First-principles data

half-Heusler NiZnSb
functional: r2SCAN + SOC
remark: not checked against measurements
ballistic-limit conductance per cross-sectional area, current crossing the (001) plane: 0.739 ×10¹⁵ S/m²
ballistic-limit conductance per cross-sectional area, current crossing the (110) plane: 0.730 ×10¹⁵ S/m²
ballistic-limit conductance per cross-sectional area, current crossing the (111) plane: 0.775 ×10¹⁵ S/m²
direction-averaged specific Sharvin conductance: 0.749 ×10¹⁵ S/m²

orthorhombic Re₃B (Cmcm, orthorhombic)
functional: TASK
remark: not checked against measurements; the lattice has imaginary phonons at 295 K in one or more functionals
ballistic-limit conductance per cross-sectional area, current crossing the (111) plane: 0.907 ×10¹⁵ S/m²
direction-averaged specific Sharvin conductance: 0.799 ×10¹⁵ S/m²

cubic LuNi₄Sn (F-43m, cubic), r2SCAN-relaxed structure
functional: HSE06
ballistic-limit conductance per cross-sectional area, current crossing the (001) plane: 0.468 ×10¹⁵ S/m²
ballistic-limit conductance per cross-sectional area, current crossing the (110) plane: 0.497 ×10¹⁵ S/m²
ballistic-limit conductance per cross-sectional area, current crossing the (111) plane: 0.505 ×10¹⁵ S/m²

orthorhombic AuTe₂I (Pmma, orthorhombic), r2SCAN-optimized geometry with lattice parameters b < c < a
functional: LAK
remark: without dispersion, so weakly bound layers or chains may lie too far apart; its Fermi surface is small, so slight doping could change this greatly
ballistic-limit conductance per cross-sectional area, current crossing the (111) plane: 0.0301 ×10¹⁵ S/m²